| formula | space group | case | theory | remark | result |
|---|---|---|---|---|---|
| Y2ZnSn | P21/m | (010) surface, 8.4 Å thick film | SOGGA | doubtful: it includes the strain energy of another functional's geometry | surface energy 1.23 J/m2 |
| TiNbWN3 | P-6 | neutral N monovacancy (VN), 36-atom host supercell | r2SCAN | - | D(E) averaged from about 0.4 eV below to about 0.4 eV above EF 0.192 states/eV per atom |